HSE06 run on amorphous indium zinc oxide with an atomic In:Zn ratio of 2:1, O vacancy (charge +1; the missing O was bonded to 3 In; nearest metals In at 1.9 Å, In at 2.1 Å, In at 2.2 Å, Zn at 3.5 Å and Zn at 3.6 Å) (remark: not checked against measurements; a learned potential made the glass; the structure isn't a minimum in HSE06; it may ionize in a larger cell) finished: energy relative to the mean of the two neighbouring charge states (positive if this form is never stable) = 0.75 eV
scalar-relativistic ωB97M-V run on isolated neutral B–Ag atom pair, lowest-energy state found, classical scattering from the repulsive branch, as a function of c.m. collision energy (remark: not checked against measurements) finished: momentum-transfer cross section (at 100 eV) = 2.35 Å², momentum-transfer cross section (at 300 eV) = 1.39 Å², momentum-transfer cross section (at 1000 eV) = 0.644 Å², momentum-transfer cross section (at 3000 eV) = 0.277 Å²
r²SCAN run on Al [Fm-3m], cleavage through a sheet of Sb on Al sites in the (111) plane, 3.63 Sb per nm² or 1 per 4 primitive cells of the plane, neutral cell, cut between atomic planes 2.30 Å apart, with Sb in the crystal before cleaving finished: Bader charge of Sb = -1.72 e, shortest Sb-Al distance = 2.82 Å, expansion normal to the sheet = 0.17 Å
transition-state theory on optB88-vdW//r2SCAN+rVV10 run on m-ZrO2(-111) hydroxylated with 4.5 bridging OH nm⁻², reaction Hf(MeCp)2Me(OMe) → Hf(MeCp)2(OMe)* + Me* (Hf(MeCp)2Me(OMe) = methoxo(methyl)bis(methylcyclopentadienyl)hafnium), 10 Pa gas pressure, 1.33 nm² cell (remark: r2SCAN+rVV10 missed its lab check on sticking probabilities; includes a rearrangement of the surface; with estimated vibrations) finished: log10 of the rate constant of the reaction from the adsorbed state in s⁻¹ (250 °C) = 4.1
r2SCAN-D4/SMD//B3LYP-D4 run on reaction of SiH(SiH3)2-SiH3 with H2O2/HF in water (Si-Si bond oxidation, silicon cluster model), 1 mol dm⁻³ preassociated etchant, 3 further water molecules treated explicitly, oxidation in more than one elementary step (remark: this method missed its lab check) finished: Gibbs energy of the reactant complex relative to the separated reactants (25 °C) = 30.0 kJ/mol, Gibbs energy of the first transition state relative to the separated reactants (Si-O forms and 4 H transfers, 25 °C) = 93.9 kJ/mol, Gibbs energy of the intermediate relative to the separated reactants (with the bond whole, 25 °C) = 89.2 kJ/mol, Gibbs energy of the second transition state relative to the separated reactants (Si-O forms, Si-Si breaks, O-O breaks and 2 H transfers, 25 °C) = 84.9 kJ/mol, Gibbs energy of the product complex relative to the separated reactants (25 °C) = -443.7 kJ/mol
r2SCAN+rVV10 run on NH3/Ge(110):H, with each top-layer Ge bonded to a single H, non-dissociative adsorption, θ = 0.74 nm⁻² finished: net Bader charge on the adsorbate = 0.01 e, vacuum level shift on adsorption = -0.36 eV
vdW-DF2 run on MeSO3H adsorbed on Ru(0001), with a quarter layer of O in hcp hollows (2×2), non-dissociative adsorption, θ = 0.99 nm⁻² (remark: at best metastable, as a reacted form is lower in r2SCAN+rVV10) finished: shortest bond from adsorbate O to surface Ru = 2.31 Å
r²SCAN run on a-InGaZnO (In:Ga:Zn = 5:1:6), O atom (bonded to 2 In and 2 Zn; 3.79 Å from the defect) at interstitial H (charge -1; as a hydroxyl; nearest metals Zn at 2.4 Å, Zn at 2.5 Å, In at 2.7 Å, Zn at 2.9 Å and Zn at 3.3 Å) (remark: not checked against measurements; a learned potential made the glass; it may ionize in a larger cell; metals trap two of the electrons, and in HSE06 such forms are almost never as stable as charge +1; without the cell's charged background, about 0.2 eV higher per unit of positive charge; with the core hole its sign may differ) finished: initial-state O 1s binding-energy shift (relative to its element's mean in the defect-free film) = -0.01 eV, initial-state O 1s binding-energy shift (relative to the same atom without the defect) = -0.03 eV
PBEsol ΔSCF on r2SCAN+rVV10 geometries run on clean Co(0001) surface, C atom (in CH3In; bonded to 3 H and In) of reacted InMe3 (split into CH3In (on Co) and 2 × CH3 (on Co)), at a coverage of 1.19/nm² (remark: not checked against measurements; other products may be lower; the hole is probably overscreened in this small cell; a charge-transfer final state, so the main line may lie higher) finished: core-level C 1s binding-energy shift (relative to C bonded to 3 H and In in gaseous InMe3, after adding the adsorbate-free surface's work function) = -0.35 eV
HSE06 run on w-AlN:Sc with Sc at 45.8% of cation sites, zero stress, one Al26Sc22N48 special quasirandom structure (SQS), single-domain finished: piezoelectric constant e31 = -0.82 C/m², piezoelectric constant e15 = -0.16 C/m², piezoelectric constant e31,f of a clamped film = -4.09 C/m²
scalar-relativistic r2SCAN run on an isolated pair of neutral He and Sr atoms, lowest electronic state found finished: highest occupied orbital energy (3.5 Å apart) = -3.49 eV, highest occupied orbital energy (3.75 Å apart) = -3.52 eV
PBEsol run on Au (fcc) sigma-7 (321)[-111] symmetric tilt grain boundary with Tl solute, A = 0.95 nm² per solute (remark: only its sign in r2SCAN was checked against measurements) finished: Rice-Wang change in the work of separation per solute atom (negative if embrittling) (solute left where the cleavage finds it) = -0.73 eV
r²SCAN run on a-InGaZnO (In:Ga:Zn = 1:3:6), O atom (bonded to 1 Ga and 3 Zn; 3.93 Å from the defect) at interstitial H (charge +1; as a hydroxyl; nearest metals Ga at 2.4 Å, Zn at 2.4 Å, Zn at 2.6 Å, Ga at 3.2 Å and Zn at 3.4 Å) (remark: such values missed their lab check; a learned potential made the glass) finished: quadrupole coupling C_Q of ¹⁷O = -2.42 MHz, field-gradient asymmetry η = 0.79
LAK on r2SCAN geometries run on a-InGaZnO4 (cooling rate 3 K/ps), O atom (neighbours Ga at 1.83 Å (which has 4 O), Ga at 1.87 Å (5 O), In at 2.22 Å (5 O); 3.32 Å from the defect) at an O vacancy (charge 0; the missing O was bonded to 2 In and 1 Zn; nearest metals In at 1.8 Å, In at 1.9 Å, Zn at 2.0 Å, Ga at 3.0 Å and Zn at 3.4 Å) (remark: such values missed their lab check; a learned potential made the glass) finished: quadrupole coupling C_Q of ¹⁷O = 4.66 MHz, field-gradient asymmetry η = 0.77
r2SCAN+rVV10 run on a-SiCN:H with 39 at.% H (modeled as Si36N22C28H54), one triplet O2 molecule, most stable location in one simulation box, center-to-nearest-atom distance in undisturbed glass: 2.19 Å, shortest contact: O···H 2.48 Å (remark: not checked against measurements; the glass is a bond-switching model; the search can miss sites where the gas takes an electron or reacts) finished: solution energy (from the free gas, negative if bound) = -0.23 eV, zero-point correction to the solution energy = 0.02 eV
HSE06 run on tetragonal P42/nmc ZrO2 with La substituting 12.5% of the cation sites and charge-compensating vacancies on 3.12% of the O sites, σ = 0, single SQS configuration, Zr28La4O62 (remark: not checked against measurements; the tetragonal cell is distorted, and is tetragonal only on average) finished: mean optical permittivity = 4.63
HISS run on dangling bond on oxygen bridging two hafnium atoms, with hydrogen introduced, near the interface of an amorphous HfO2 film on a single layer of WSe2, at a depth of 1.5 Å in amorphous HfO2 from interface 1 (remark: one site in one model; a lower structure may be missing; not checked against measurements) finished: binding energy (positive if bound) relative to a free H atom (Fermi level at the VBM of monolayer WSe2) = 4.05 eV, binding energy (positive if bound) relative to a free H atom (Fermi level at mid-gap of monolayer WSe2) = 3.14 eV, binding energy (positive if bound) relative to a free H atom (Fermi level at the CBM of monolayer WSe2) = 2.24 eV
ωB97M-V/SMD//B3LYP-D4 with no outer waters run on aqueous conversion of [WO3(OH)]⁻ (tetrahedral, singlet) to [WO2(OH)3(H2O)]⁻ (octahedral, singlet), water gained or lost referenced to the liquid (remark: not checked against measurements) finished: standard Gibbs energy change at 25 °C = 30.1 kJ/mol
optB88-vdW//rev-vdW-DF2 run on splitting of chemisorbed SiClI into adsorbed SiCl and an iodine adatom on Si-terminated C54-type TiSi2(111) (remark: the same calculation in rev-vdW-DF2 missed its lab check) finished: activation barrier from the adsorbed reactant = 0.44 eV
vdW-DF2 run on HfCl4 on clean TiN(100), non-dissociative adsorption, θ = 0.86 nm⁻² (remark: the same calculation in r2SCAN+rVV10 missed its lab check) finished: adsorption energy (negative if bound) = -2.63 eV
RPBE on r2SCAN geometries run on tetragonal Ti2CN [I41/amd, No. 141], Ru_i, ordered alloy (remark: not checked against measurements) finished: solution energy (against bulk Ru) = 8.35 eV
ωB97M-V//ωB97X-D3(BJ) run on gas-phase electron–MnBr2 collision process yielding the MnBr⁺ fragment ion, a neutral Br atom and 2 free electrons (remark: not checked against measurements) finished: thermochemical threshold energy at 0 K = 11.61 eV
RPBE//r2SCAN+rVV10 run on surface-fluorinated bixbyite Y2O3(111) (F coverage: 3.1 atoms/nm²), reaction Y* + 3 F* + 2 Sn(acac)2(g) → Y vacancy + YF(acac)2(g) + 2 SnF(acac)(g) at a top Y atom (originally bonded to 3 O and 3 F), surface unit cell of 1.94 nm² (remark: r2SCAN+rVV10 missed its lab check on which materials etch) finished: overall reaction energy per atom removed = 4.22 eV
r2SCAN+rVV10 run on Rh_3 on the (101) face of α-cristobalite SiO2, single silanol number 4.9 OH/nm², most stable three-dimensional or standing geometry finished: shortest Rh-Rh distance within the cluster = 2.34 Å, shortest distance to a surface O atom = 2.25 Å, net Bader charge on the cluster = 0.09 e, net Hirshfeld spin moment on the cluster = 2.9 μB, adhesion energy against the free cluster frozen in this shape (positive if bound) = 1.82 eV